First-principles data

orthorhombic Sc3Se4 (Cmmm)
functional: DFT (r2SCAN)
lowest principal plasma energy: 3.12 eV
intermediate-to-maximum principal plasma frequency ratio: 0.97
α_sol (flat surface): 69 %
visible light transmission (VLT) at 10 nm film thickness: 66 %
plasmonic figure of merit −ε′/ε″ at 633 nm: 0.00
power reflection coefficient at 633 nm: 21 %